(110) cubic intermetallic V3Ru surface (space group #225), slab thickness = 10.4 Å / PET-OMAD-S (machine-learned potential) / surface energy: 2.90 J/m2
(11-20) rhombohedral calcium plutonium oxide CaPuO4 surface (space group #166), slab thickness = 7.7 Å / DFT-r2SCAN (remark: doubtful: it includes the strain energy of another functional's geometry) / surface energy: 0.78 J/m2
CaCuZnAl (space group R3m), (11-20) surface, 6.4 Å film / DFT-HSE06 (remark: doubtful: it includes the strain energy of another functional's geometry) / surface energy: 1.05 J/m2
(100) tetragonal intermetallic Pd2In3 surface (space group #127), slab thickness = 7.3 Å / DFT-PBEsol / surface energy: 1.05 J/m2
(101) tetragonal intermetallic Zr4AuAg surface (space group #123), slab thickness = 12.5 Å / DFT-r2SCAN / surface energy: 1.88 J/m2
(001) monoclinic francium gallium sulfide FrGaS2 surface (space group #15), slab thickness = 5.4 Å / DFT-PBEsol / surface energy: 0.39 J/m2
Pt2NiAl4 (space group R-3m), (10-10) surface, 6.0 Å film / vdW-DF3-opt2 (remark: doubtful: it includes the strain energy of another functional's geometry) / surface energy: 1.82 J/m2
(100) triclinic palladium tin arsenide Pd8SnAs2 surface (space group #2), slab thickness = 4.5 Å / PET-MAD-S 1.6 (machine-learned potential) / surface energy: 1.22 J/m2
(010) monoclinic rubidium gold oxide Rb4Au2O surface (space group #12), slab thickness = 8.7 Å / SevenNet-l3i5 (machine-learned potential) / surface energy: 0.12 J/m2
(100) monoclinic Al2Ga4AsSb5 surface (space group #5), slab thickness = 19.2 Å / PET-OMAD-S (machine-learned potential) / surface energy: 0.56 J/m2
BaSrSeTe (space group R3m), (11-20) surface, 4.6 Å film / WC (remark: doubtful: it includes the strain energy of another functional's geometry) / surface energy: 0.49 J/m2
(11-20) rhombohedral yttrium hafnium phosphide YHfP2 surface (space group #166), slab thickness = 5.7 Å / WC (remark: doubtful: it includes the strain energy of another functional's geometry) / surface energy: 1.79 J/m2